## bare, unpassivated (001) surface of the monoclinic polymorph of ZrO2, surface Zr atom (bonded to 6 O; 0.9 Å below the adsorbate-free surface's top heavy atom) beside reacted EtOH (split into C2H5O (on Zr) and H (on O)), surface concentration Γ = 0.93 nm⁻²
r2SCAN ΔSCF on r2SCAN+rVV10 geometries results
remark: its lab check passed, but had no case like this; the surface is metastable, as it has a lower form; its calibration, in a metal, may not carry over; other products may be lower; less sure for a transition metal in a compound
Zr 3d5/2 core-level binding energy (CLBE, from the surface's pre-adsorption vacuum level, aligned to one measured peak): 187.35 eV